Computed values

TASK predicts that C on O's site with added H near the interface of amorphous SiO2 on amorphous InGaZnO4 (model 2) (1.7 Å into the amorphous SiO2 from interface 1) (remark: one site in one model; the passivant doesn't stay bonded at the defect; includes a wider rearrangement of the stack; an unsure charge correction; the same calculation in HSE06 missed its lab check) has a defect level (+4/+1) above EV of a-InGaZnO4 of 0.53 eV.
r2SCAN predicts that an O vacancy with added N near the interface of amorphous Al2O3 on amorphous InGaZnO4 (6.6 Å into the amorphous InGaZnO4 from interface 2) (remark: one site in one model; a metastable level in HSE06; the glass itself may hold the carrier; the defect moves or rebonds away from this site; includes a wider rearrangement of the stack; an unsure charge correction; the same calculation in HSE06 missed its lab check) has a defect level (+5/+4) above EV of a-InGaZnO4 of 1.14 eV.